compound, space group, method, result
Sc2Co, I4/mcm, r²SCAN, magnetization M 0.00 Bohr magnetons per atom
CsLiPbS2, I-4m2, r²SCAN, magnetization M 0.00 Bohr magnetons per atom
SrAlTcO6, F-43m, r²SCAN, mass density 4.82 g/cm³; atomization energy per atom 5.49 eV atom⁻¹
NaWO2N, P4mm, r²SCAN, mass density 6.69 g/cm³; atomization energy per atom 5.60 eV atom⁻¹